Simulation summary

At the PBEsol on r2SCAN geometries level, Mg dissolved in cubic C1 Hf1 (space group Fm-3m) (chemical-potential range limited by precipitation of the pure elements or by vacancies forming spontaneously, without other compounds as competing phases) (remark: the same calculation in r2SCAN missed its lab check; this route is in doubt) shows an equilibrium E_a for Hf-vacancy-assisted diffusion from the ground-state site, Hf-rich of 11.68 eV and an equilibrium activation energy for diffusion by the Hf vacancy mechanism, relative to its most stable site (C-rich limit) of 10.46 eV.